Relaxed structures from a DFT study of C on Si's site near the interface of Al2O3 on 4H-SiC(0001)

They can include metastable forms and reference structures, such as a clean host or a free molecule. Learned potentials proposed many of the starting structures, and made any amorphous part.

A periodic cell (Al100C151H8O162Si149, charge -2), relaxed in HSE06:
570
Lattice="10.6706 11.0892 0 -11.5242 11.0892 0 0.2194 0.2714 24.2736" pbc="T T T"
C 7.724 11.88 0.12
C -0.786 3.079 0.213
C -3.785 3.76 0.213
C -4.611 6.676 0.24
C 0.531 8.175 0.209
C -5.508 9.643 0.203
C 5.605 9.64 0.2
C -3.353 11.887 0.159
C -4.223 14.818 0.239
C 3.857 15.572 0.217
C -0.028 19.31 0.208
C 0.028 0.081 0.29
C 6.24 6.559 0.345
C -7.682 7.539 0.288
C -2.37 8.921 0.259
C -8.523 10.496 0.273
C 2.583 10.558 0.296
C -0.414 11.236 0.277
C -6.363 12.636 0.342
C 4.75 12.632 0.338
C -1.215 14.196 0.252
C -2.915 19.963 0.263
C 2.23 2.36 0.39
C 4.346 4.566 0.376
C 1.254 5.211 0.407
C -1.635 5.984 0.439
C 3.628 7.086 0.392
C 1.786 13.489 0.388
C 0.823 16.36 0.378
C -2.137 17.078 0.44
Si 3.879 9.054 0.624
Si -2.503 2.511 0.781
Si -6.359 6.223 0.791
Si -4.18 8.419 0.799
Si 6.8 8.359 0.8
Si 0.877 9.931 0.815
Si 6.034 11.335 0.818
Si -5.042 11.377 0.821
Si -2.927 13.611 0.813
Si 0.453 1.844 0.869
Si -3.365 5.461 0.91
C 4.725 6.102 0.92
Si 1.819 6.936 0.891
Si -7.181 9.228 0.91
Si -10.243 9.903 0.885
Si -2.098 10.695 0.895
Si 8.957 10.66 0.852
Si 0.03 12.96 0.895
Si -5.913 14.382 0.911
Si 5.181 14.377 0.857
Si -3.879 16.534 0.923
Si 1.25 18.13 0.869
Si 2.645 4.078 1.035
Si -1.126 7.694 0.984
Si -8.04 12.172 0.997
Si 3.061 12.197 0.994
Si 2.193 15.189 1.02
Si -1.651 18.789 0.991
Si -0.407 4.727 1.07
Si -0.862 15.852 1.071
C 4.75 6.172 2.595
C -2.511 2.518 2.723
C -6.365 6.243 2.724
C -4.187 8.444 2.722
C 6.888 8.427 2.72
C 3.863 9.179 2.678
C 0.899 9.944 2.736
C -5.061 11.386 2.745
C 6.029 11.387 2.733
C -2.927 13.609 2.748
C 0.478 1.799 2.773
C -3.37 5.475 2.796
C 1.743 6.956 2.795
C -1.207 7.706 2.842
C -7.213 9.215 2.787
C -10.193 9.927 2.78
C -2.085 10.667 2.785
C 9.004 10.662 2.755
C -8.06 12.148 2.841
C 3.04 12.17 2.836
C 0.062 12.911 2.791
C -5.914 14.337 2.802
C 5.172 14.371 2.762
C -3.797 16.548 2.811
C 1.313 18.07 2.781
C -1.659 18.796 2.849
C 2.598 4.019 2.877
C -0.397 4.732 2.9
C 2.184 15.138 2.865
C -0.817 15.842 2.901
Si 5.147 7.931 3.282
Si -1.243 1.297 3.384
Si -2.114 4.228 3.435
Si -5.084 5.005 3.393
Si 3.058 5.756 3.395
Si -2.931 7.208 3.403
Si -5.911 7.96 3.363
Si -8.918 8.699 3.414
Si 2.191 8.696 3.36
Si -0.793 9.444 3.408
Si -3.786 10.165 3.39
Si 7.293 10.15 3.368
Si -6.758 10.917 3.422
Si 4.32 10.872 3.358
Si -9.779 11.648 3.417
Si 1.326 11.654 3.403
Si -1.654 12.396 3.401
Si -4.628 13.109 3.391
Si 6.451 13.111 3.364
Si -7.618 13.878 3.447
Si 3.481 13.888 3.439
Si -2.535 15.323 3.444
Si -5.512 16.078 3.387
Si 2.613 16.866 3.425
Si -3.385 18.288 3.406
Si -1.24 20.53 3.413
Si 0.896 3.506 3.466
Si 0.063 6.473 3.46
Si 0.478 14.614 3.467
Si -0.378 17.577 3.465
C 5.162 7.933 5.231
C -1.236 1.299 5.29
C 0.903 3.505 5.342
C -2.101 4.242 5.322
C -5.082 5.002 5.293
C 3.051 5.74 5.298
C 0.053 6.466 5.338
C -2.94 7.212 5.299
C -5.921 7.955 5.276
C -8.912 8.691 5.31
C 2.178 8.691 5.278
C -0.798 9.438 5.301
C -3.791 10.163 5.29
C 7.301 10.158 5.273
C -6.774 10.909 5.31
C 4.317 10.896 5.271
C -9.772 11.645 5.309
C 1.328 11.646 5.298
C -1.654 12.392 5.303
C -4.639 13.115 5.296
C 6.447 13.119 5.275
C -7.627 13.864 5.329
C 3.472 13.874 5.322
C 0.483 14.605 5.343
C -2.52 15.333 5.331
C -5.511 16.086 5.291
C 2.614 16.841 5.318
C -0.373 17.566 5.343
C -3.372 18.297 5.301
C -1.232 20.529 5.305
Si 0.471 1.781 5.934
Si 2.617 4.014 5.93
Si -0.385 4.74 5.941
Si -3.372 5.489 5.922
Si -6.349 6.237 5.926
Si 4.747 6.232 5.914
Si 1.765 6.968 5.921
Si -1.23 7.711 5.92
Si -4.219 8.443 5.918
Si 6.86 8.435 5.894
Si -7.201 9.183 5.924
Si 3.891 9.171 5.887
Si 0.911 9.918 5.915
Si -2.083 10.664 5.915
Si 9 10.663 5.91
Si -5.066 11.393 5.922
Si 6.019 11.387 5.894
Si -8.061 12.138 5.927
Si 3.042 12.132 5.905
Si 0.055 12.874 5.933
Si -2.943 13.611 5.935
Si 8.144 13.608 5.923
Si -5.913 14.36 5.92
Si 5.182 14.362 5.917
Si 2.192 15.107 5.94
Si -0.808 15.835 5.947
Si -3.802 16.575 5.922
Si 1.332 18.059 5.949
Si -1.667 18.801 5.925
Si 0.475 21.009 5.929
C 0.478 1.778 7.819
C 2.616 4.008 7.819
C -0.382 4.738 7.824
C -3.362 5.493 7.805
C 4.748 6.229 7.808
C 1.761 6.954 7.814
C -1.232 7.712 7.799
C -4.225 8.441 7.808
C 6.864 8.44 7.791
C -7.208 9.18 7.821
C 3.889 9.177 7.796
C 0.912 9.91 7.804
C -2.088 10.664 7.802
C 9.003 10.664 7.8
C -5.077 11.388 7.807
C 6.015 11.388 7.789
C -8.061 12.137 7.811
C 3.04 12.138 7.797
C 0.058 12.871 7.819
C -2.948 13.611 7.823
C 8.142 13.61 7.814
C -5.91 14.362 7.81
C 5.186 14.365 7.808
C 2.191 15.1 7.827
C -0.805 15.831 7.83
C -3.79 16.579 7.807
C 4.322 17.321 7.818
C 1.332 18.045 7.834
C -1.662 18.801 7.804
C 0.481 20.998 7.815
Si -0.817 3.005 8.43
Si 1.329 5.23 8.449
Si -1.657 5.992 8.438
Si 3.465 7.457 8.44
Si 0.477 8.184 8.435
Si -2.518 8.937 8.433
Si 8.57 8.936 8.427
Si 5.591 9.665 8.444
Si 2.615 10.416 8.434
Si -0.37 11.136 8.425
Si -3.381 11.881 8.439
Si 7.707 11.881 8.432
Si -6.347 12.634 8.423
Si 4.75 12.633 8.415
Si -9.333 13.37 8.441
Si 1.77 13.369 8.44
Si -1.237 14.096 8.436
Si -7.195 15.591 8.433
Si 3.903 15.591 8.44
Si -2.086 17.081 8.442
Si -5.068 17.805 8.444
Si 0.044 19.273 8.449
Si -0.805 22.224 8.43
Si -4.637 6.716 8.453
Si -5.5 9.667 8.46
Si -8.489 10.418 8.451
Si -4.209 14.871 8.457
Si 6.886 14.872 8.452
Si 0.902 16.319 8.464
Si 3.038 18.546 8.456
C -0.83 2.988 10.308
C -1.64 6.007 10.31
C -4.632 6.711 10.336
C 3.454 7.451 10.339
C 0.483 8.171 10.327
C -2.523 8.942 10.311
C 8.568 8.942 10.306
C 2.612 10.431 10.343
C -0.366 11.122 10.308
C -3.403 11.872 10.334
C 7.686 11.875 10.332
C -6.347 12.645 10.294
C 4.75 12.646 10.291
C -1.249 14.079 10.315
C -7.193 15.582 10.329
C 3.903 15.583 10.337
C -2.068 17.095 10.313
C -5.062 17.8 10.328
C 0.055 19.258 10.342
C -0.799 22.209 10.314
C 1.326 5.209 10.357
C -5.511 9.659 10.367
C 5.581 9.659 10.356
C -8.489 10.429 10.356
C -9.327 13.374 10.351
C 1.774 13.374 10.352
C -4.197 14.89 10.375
C 6.896 14.894 10.369
C 0.899 16.298 10.373
C 3.028 18.539 10.354
Si 0.472 1.766 10.893
Si 2.628 4.008 10.935
Si -0.413 4.726 10.933
Si 4.762 6.227 10.931
Si 1.75 6.928 10.948
Si -1.236 7.728 10.947
Si 3.874 9.173 10.949
Si 0.911 9.887 10.936
Si -2.093 10.658 10.899
Si 8.994 10.659 10.898
Si 0.051 12.854 10.893
Si -2.962 13.592 10.897
Si 8.126 13.597 10.893
Si -5.898 14.359 10.915
Si 5.197 14.358 10.918
Si 2.201 15.096 10.946
Si -0.843 15.818 10.946
Si 4.338 17.316 10.941
Si 0.478 20.974 10.95
Si -3.311 5.551 11.028
Si -4.22 8.427 10.994
Si 6.871 8.426 10.989
Si -7.22 9.173 10.957
Si -5.119 11.389 10.975
Si 5.971 11.385 10.974
Si -8.035 12.16 10.952
Si 3.063 12.159 10.951
Si -3.743 16.642 11.027
Si 1.324 18.016 10.967
Si -1.67 18.817 10.95
H 0.498 1.721 12.367
H 4.732 6.204 12.421
H 0.078 12.805 12.369
H 4.311 17.289 12.432
O -0.535 4.643 12.513
O -2.002 10.73 12.534
O 9.073 10.735 12.532
O -0.968 15.743 12.528
O 2.79 4.014 12.615
O 1.823 6.887 12.604
O -1.34 7.902 12.6
O -4.176 8.295 12.591
O 6.91 8.301 12.587
O -7.339 9.267 12.608
O 3.74 9.269 12.606
O 0.899 9.692 12.579
O -5.342 11.449 12.607
O 5.741 11.433 12.606
O -7.889 12.251 12.628
O 3.203 12.251 12.63
O -3.065 13.504 12.558
O 8.009 13.541 12.556
O -5.901 14.272 12.588
O 5.189 14.276 12.593
O 2.359 15.104 12.628
O -3.548 16.826 12.646
O 1.409 17.971 12.629
O -1.773 18.988 12.601
O 0.464 20.774 12.594
O -3.106 5.723 12.653
Al -2.977 7.425 13.546
Al -6.846 10.841 13.486
Al 4.237 10.849 13.488
Al -7.485 13.984 13.54
Al -3.423 18.506 13.546
Al 2.037 8.482 13.639
Al 3.607 13.993 13.555
Al -1.736 4.059 13.653
Al -0.932 9.438 13.668
Al -4.606 13.425 13.734
Al -2.137 15.152 13.693
Al 1.598 19.575 13.67
Al -1.357 20.508 13.682
Al -1.954 12.117 13.757
Al 9.134 12.109 13.754
Al 6.475 13.445 13.752
Al 2.559 5.385 13.929
Al 2.128 16.491 13.943
O -0.771 2.586 14.139
O -1.175 13.676 14.158
O -0.631 11.098 14.434
O 10.462 11.092 14.418
O -3.362 3.766 14.581
O -2.379 8.89 14.609
O -8.371 10.124 14.602
O 2.744 10.126 14.628
O -3.563 12.099 14.599
O 7.524 12.116 14.593
O -6.392 13.007 14.625
O 4.694 13.024 14.643
O -3.77 14.842 14.555
O -2.815 19.97 14.603
O 3.945 4.361 14.713
O 2.875 7.055 14.686
O 0.506 8.813 14.75
O 3.505 15.469 14.73
O 2.448 18.154 14.726
O 0.07 19.876 14.775
O 1.267 4.509 14.938
Al -10.021 11 14.879
Al 1.078 10.973 14.904
O -9.521 12.715 14.889
O 1.599 12.689 14.915
O -1.324 5.183 15.038
O 0.847 15.603 14.968
Al 0.701 2.762 15.07
O -5.944 10.451 15.134
Al 0.301 13.838 15.088
O -1.749 16.259 15.091
O -3.445 6.81 15.227
O 5.128 10.523 15.178
O -3.871 17.876 15.218
Al -3.114 5.132 15.709
Al -3.593 16.19 15.73
Al -4.418 11.18 15.784
Al 6.694 11.202 15.799
Al 0.145 5.453 15.96
Al -0.276 16.552 15.989
Al -7.271 9.606 16.071
Al 3.832 9.58 16.087
Al -2.933 8.381 16.221
Al -3.329 19.463 16.222
Al 4.299 12.396 16.259
Al -6.783 12.462 16.251
Al 2.846 7.126 16.442
Al 3.986 15.436 16.427
Al -7.061 15.453 16.404
O 0.952 6.881 16.544
Al 2.415 18.237 16.487
Al 0.363 8.597 16.561
O -10.513 10.654 16.633
O 0.551 17.968 16.614
Al -0.038 19.708 16.611
O -0.143 2.38 16.656
O 4.54 7.991 16.731
O 0.61 10.604 16.662
O -0.51 13.434 16.672
O -5.277 15.406 16.702
O -6.573 7.988 16.815
O 5.763 15.432 16.772
O 2.305 8.822 16.868
O -8.786 8.873 16.866
O -3.74 9.997 16.883
O 7.424 10.041 16.872
O -5.127 12.462 16.893
O 5.96 12.477 16.901
O -7.622 11.111 17.024
O -1.375 8.473 17.149
O -7.485 13.846 17.141
O 3.543 13.806 17.098
O -1.777 19.589 17.142
O 3.234 5.489 17.178
O 3.527 11.019 17.168
O -2.203 5.07 17.309
O -2.698 16.094 17.348
O 2.803 16.602 17.273
Al 0.234 0.928 17.572
O 0.369 4.688 17.611
Al -0.163 11.973 17.6
O -0.113 15.793 17.641
O -3.818 7.431 17.687
Al -4.661 14.026 17.727
Al 6.412 14.031 17.72
O -4.172 18.58 17.651
Al -1.053 3.573 17.775
Al -1.491 14.616 17.758
Al -9.17 10.448 17.86
Al 1.916 10.294 17.96
Al 5.65 7.736 18.125
O -2.979 13.649 18.074
O 8.1 13.736 18.092
Al -5.473 7.78 18.201
Al 1.93 5.09 18.366
Al -2.481 6.467 18.36
O -9.679 12.175 18.376
Al 1.414 16.271 18.427
Al -3.005 17.475 18.409
O -1.438 11.16 18.518
O 1.444 12.04 18.461
O 9.645 11.284 18.558
Al -8.244 13.182 18.6
Al 2.777 13.202 18.571
O 0.612 9.029 18.706
Al -3.997 10.299 18.671
Al 7.167 10.305 18.663
O 0.143 20.125 18.659
O 5.579 9.482 18.786
O -5.588 9.484 18.864
Al -1.214 9.081 19.015
Al -1.638 20.05 18.986
O 2.383 3.532 19.212
O 5.377 6.384 19.172
O -0.885 13.674 19.227
O 1.877 14.636 19.186
O -0.488 2.69 19.299
O -1.276 7.215 19.383
O 2.836 9.648 19.425
O -8.418 10.025 19.366
O 4.122 12.347 19.437
Al -2.355 12.484 19.408
Al 8.704 12.573 19.414
O -5.373 14.538 19.36
O 5.727 14.564 19.372
O -1.793 18.261 19.424
O -5.748 6.477 19.526
Al 4.358 10.537 19.484
O -4.154 11.875 19.535
O 6.932 11.901 19.514
O -6.933 12.279 19.526
O 1.804 6.373 19.576
O -2.976 9.245 19.586
O 8.207 9.3 19.622
Al -6.795 10.467 19.701
O 1.25 17.545 19.699
O -2.986 5.525 19.772
Al 1.793 8.161 19.769
O -3.515 16.582 19.837
Al 1.36 19.531 19.859
Al -4.639 5.129 19.963
Al -5.227 16.262 19.963
Al 0.997 2.916 20.175
Al 0.527 13.97 20.174
Al -5.583 13.157 20.486
Al 5.434 13.168 20.477
O -7.7 8.179 20.605
Al -1.644 6.325 20.918
O -0.966 9.612 20.864
Al -2.235 17.387 20.978
O -1.348 20.77 21.02
Al -6.673 6.938 21.074
O -1.842 12.152 21.137
O -10.027 12.527 21.1
O 1.127 12.574 21.098
O 0.724 4.298 21.209
O 4.467 10.525 21.239
O 9.144 12.237 21.216
O 0.193 15.33 21.21
O 2.481 7.927 21.422
Al -2.601 9.175 21.393
Al 8.421 9.184 21.449
Al 1.601 5.974 21.483
O -6.575 10.341 21.461
Al -0.223 11.219 21.55
Al 10.689 11.367 21.503
Al 0.998 16.964 21.45
O 0.944 20.159 21.544
O -0.021 6.983 21.641
O -7.061 13.716 21.643
O 3.995 13.796 21.604
O 2.966 16.646 21.638
O -2.808 7.397 21.732
O -0.604 17.976 21.735
O -4.662 5.159 21.799
O 1.077 9.948 21.845
O -4.26 13.398 21.798
O 6.755 13.441 21.785
O -5.197 16.163 21.827
O -3.436 18.485 21.754
O 3.375 5.617 21.943
O -5.357 7.897 21.869
Al 2.81 9.863 21.894
O 7.141 10.35 21.942
O -1.834 4.737 22.01
O 5.458 7.851 21.962
O -3.802 10.359 21.999
O -2.328 15.798 22.049
Al -8.076 9.373 22.065
Al 2.561 12.78 22.149
Al -8.513 12.627 22.151
Al -3.129 12.018 22.4
Al 7.759 11.996 22.378
Al -3.427 3.968 22.517
Al 0.036 8.595 22.544
Al -5.33 9.622 22.511
Al 5.516 9.644 22.491
Al -3.914 15.04 22.532
Al -0.499 19.67 22.513
Al -4.208 6.796 22.586
Al 3.815 7.348 22.617
Al -4.875 17.851 22.601
Al -0.237 4.273 22.742
Al -7.45 15.274 22.721
Al 3.541 15.286 22.655
Al -0.732 15.34 22.767
O -8.345 11.022 23.046
O 3.787 9.135 23.084
O -1.686 9.163 23.129
O 2.793 11.335 23.103
O -2.241 20.215 23.14
O 2.676 2.906 23.225
O -7.549 8.104 23.152
O -11.167 11.36 23.152
O -0.47 11.74 23.18
O 2.165 14.104 23.219
O 0.731 16.433 23.241
O 1.121 5.378 23.275
H -6.153 12.905 23.522
H 4.935 12.894 23.519
H -1.368 6.297 23.624
H -1.852 17.398 23.627
